DFT results

| Crystal | Symmetry | experimental value | Method | Remark | Formation energy from the elements [eV per atom] |
|---|---|---|---|---|---|
| platinum bismuth selenide PtBiSe | P213 | - | MS-PBEl | doubtful: it includes the strain energy of another functional's geometry | -0.30 |
| TiV2Ta3Ge3 | Amm2 | - | optPBE-vdW | - | -0.32 |
| PtAg3HgCu3 | Pmmm | - | r2SCAN-L | doubtful: it includes the strain energy of another functional's geometry | 0.09 |
| niobium molybdenum selenide Nb2MoSe6 | C2/m | - | rVV10 | - | -0.68 |
| cadmium sulfide CdS | R3m | CdS (α, wurtzite, P63mc): formation enthalpy -34.5 kcal/mol (298 K) | SevenNet-0 (machine-learned potential) | - | -0.64 |
| intermetallic RuIrCo4 | Amm2 | - | SevenNet-0 (machine-learned potential) | - | 0.10 |
| Sn2GeSi2 | C2/m | - | LDA | doubtful: it includes the strain energy of another functional's geometry | 0.10 |
| TaWReS6 | Cm | - | optB88-vdW | doubtful: it includes the strain energy of another functional's geometry | -1.07 |
| Mg2CdSe2Te | Cmc21 | - | PBEsol | - | -0.89 |
| intermetallic WRu2Zn | P4/mmm | - | optB88-vdW | doubtful: it includes the strain energy of another functional's geometry | -0.08 |
| indium tin antimonide InSnSb | P3m1 | - | r²SCAN | - | -0.01 |
| Sc4CP2 | Pbam | - | MACE-MPA-0 (machine-learned potential) | - | -1.09 |
| CsPdBr3 | C2/m | - | PET-OMat-S (machine-learned potential) | - | -1.09 |
| La2Cr4Si3GeC2 | I4mm | - | PBEsol | - | -0.48 |
| In5N2AsSb2 | Cm | - | PET-MAD-S 1.6 (machine-learned potential) | - | -0.04 |
| intermetallic Fe4Pt3Ni7 | P4/mmm | - | HSE06 | doubtful: it relaxed to a cell whose proportions differ from the given one's by over 8% | -0.26 |
| strontium calcium hafnium oxide Sr5CaHfO8 | Immm | - | PBEsol | - | -3.05 |
| calcium palladium silver silicide CaPdAgSi2 | I-4m2 | - | HSE06 | doubtful: it includes the strain energy of another functional's geometry | -0.53 |
| iridium sulfide Ir2S3 | Pbcn | formation enthalpy -234 kJ/mol | r²SCAN | - | -0.51 |
| SrAgZn2In | Imm2 | - | MACE-MPA-0 (machine-learned potential) | - | -0.25 |
| Al8P5Bi3 | Pm | - | PBEsol+D3(BJ) | doubtful: it includes the strain energy of another functional's geometry | -0.17 |
| intermetallic RuRhCoAl3 | P3m1 | - | MACE-MPA-0 (machine-learned potential) | - | -0.79 |
| ScZrRuGa | P4mm | - | PET-OMAD-S (machine-learned potential) | - | -0.61 |
| TiNb3C2P2 | P3m1 | - | r²SCAN | - | -1.01 |